DFT results

| compound | symmetry | system | theory | valence band maximum below the vacuum level [eV] |
|---|---|---|---|---|
| BaThSb2 | R-3m | (11-20) surface, 11.5 Å film | r2SCAN+SOC | 3.45 |
| YScO₄ | Cm | (010) surface, d_slab = 5.3 Å | HSE06 | 4.87 |